First-principles data

Q: What does PBEsol give for the (001) surface of NaP (P212121) (10.0 Å film)?
A: The electron affinity is 1.5 eV.

Q: What does r²SCAN+D3(BJ) give for a 2D slab of triclinic CuC₄NH₃I (P1̄) (2-layer)?
A: The electron affinity is 3.6 eV.

Task: estimate the HISS result for a (100)-oriented surface of orthorhombic AgRbO₂ (Cmcm) (7.0 Å thin film).
Answer: electron affinity 2.7 eV

Task: estimate the LDA result for a (112̄0)-oriented surface of trigonal Al₄N₂PAs (P3m1) (7.0 Å thin film).
Answer: electron affinity 3.8 eV

Task: estimate the HISS+SOC result for a (010)-oriented surface of monoclinic Zn₃SeTe₂ (Cc) (6.3 Å thin film).
Answer: electron affinity 3.3 eV

Task: estimate the TASK result for the (110) surface of In2AsBi (I-42d) (4.6 Å film).
Answer: electron affinity 3.0 eV

Q: What does LDA give for a 2D slab of orthorhombic ordered ScOCl₀.₅Br₀.₅ (Pmm2) (2-layer) (remark: doubtful)?
A: The electron affinity is 4.6 eV.

Q: What does BEEF-vdW give for the (111) surface of Mg2C (Fm-3m) (12.5 Å film)?
A: The electron affinity is 2.6 eV.

Q: What does HSE06 give for the (11-20) surface of Eu2O2S (P-3m1) (7.7 Å film) (remark: doubtful)?
A: The electron affinity is 3.3 eV.

Q: What does LDA give for a 2D slab of trigonal GeI₂ (germanium diiodide) (P3̄m1) (4-layer)?
A: The electron affinity is 3.9 eV.

Q: What does HSE06 give for the (101) surface of Ba3Ni2O6 (I4/mmm) (7.6 Å film)?
A: The electron affinity is 4.1 eV.

Task: estimate the r²SCAN+rVV10 result for the (100) surface of YBiV2O8 (I-4m2) (10.8 Å film).
Answer: electron affinity 4.4 eV

Q: What does r²SCAN give for a (001)-oriented surface of orthorhombic ordered Si₀.₅Sn₀.₅ (Fmmm) (film thickness: 16.4 Å, termination: H)?
A: The electron affinity is 4.1 eV.

Q: What does HSE06 give for a (110) film of CdSnSb2 (about 14 Å thick, with As for the outermost Sb)?
A: The electron affinity is 4.2 eV.

Task: estimate the HSE06 result for a sheet of Hf3S2SeTe3 (remark: doubtful).
Answer: electron affinity 4.6 eV

Task: estimate the HSEsol result for the (10-10) surface of MgZn2F6 (P-31m) (17.7 Å film).
Answer: electron affinity 2.7 eV

Task: estimate the PBEsol result for a (100)-oriented surface of orthorhombic AlSiP₃ (Pnma) (8.8 Å thin film) (remark: doubtful: the cells may differ in a second way, such as a distortion that only some of them made, so their differences needn't come from the stated change).
Answer: electron affinity 4.6 eV

Q: What does PBEsol give for a (010)-oriented surface of monoclinic Sr₂GeO₄ (strontium orthogermanate) (P2₁/m) (14.6 Å thin film)?
A: The electron affinity is 2.6 eV.

Task: estimate the PBEsol+D3(BJ) result for a (001)-oriented surface of beta-BiCsS₂ (3.6 Å thin film).
Answer: electron affinity 2.0 eV

Task: estimate the rVV10 result for a (110)-oriented surface of orthorhombic Bi₂SeO₆ (Ccce) (10.7 Å thin film).
Answer: electron affinity 4.0 eV

Task: estimate the HISS result for a (100)-cut slab of BaAl₂S₄ (barium thioaluminate) (thickness ≈ 8 Å, indices referred to the ordered cell, Te substituted for the outermost S).
Answer: electron affinity 2.9 eV

Q: What does WC give for a (001)-oriented surface of monoclinic ZrZn₂F₈ (C2/m) (8.5 Å thin film)?
A: The electron affinity is 3.1 eV.

Task: estimate the HISS result for a (010)-oriented surface of orthorhombic Ag₂BaGeS₄ (I222) (10.3 Å thin film).
Answer: electron affinity 3.6 eV

Q: What does rVV10 give for a 2D slab of monoclinic ordered ScSbSe₁.₅Te₁.₅ (Cm) (1-layer slab) (remark: doubtful)?
A: The electron affinity is 4.3 eV.

Q: What does HISS give for a (112̄0)-oriented surface of hexagonal AuSrAs (P6₃/mmc) (6.7 Å thin film)?
A: The electron affinity is 3.8 eV.

Task: estimate the HSE06 result for a (001)-cut slab of Sr₂SbBr (around 10 Å thick, {100} surface in the parent cubic setting).
Answer: electron affinity 2.5 eV

Q: What does HISS give for a (112̄0)-oriented surface of rhombohedral ordered GaP₀.₂As₀.₆Sb₀.₂ (R3m) (6.1 Å thin film)?
A: The electron affinity is 4.6 eV.

Task: estimate the vdW-DF-C09 result for a 2D slab of monoclinic Mn₂GeBr₆ (C2/m) (2-layer).
Answer: electron affinity 4.5 eV

Q: What does EV93 give for the (110) surface of Cu2SiS3 (Cmc21) (16.3 Å film)?
A: The electron affinity is 3.4 eV.

Task: estimate the r²SCAN result for a (112̄0)-oriented surface of rhombohedral Ga₂InB₂Sb₅ (R3m) (4.1 Å thin film).
Answer: electron affinity 3.9 eV

Task: estimate the PBEsol+D3 result for a 2D slab of monoclinic ordered SnS₀.₅Se₁.₅ (Cm) (2-layer) (remark: doubtful).
Answer: electron affinity 5.3 eV

Task: estimate the TASK result for a (110)-oriented surface of monoclinic PbCO₂Cl (C2/m) (16.6 Å thin film).
Answer: electron affinity 2.7 eV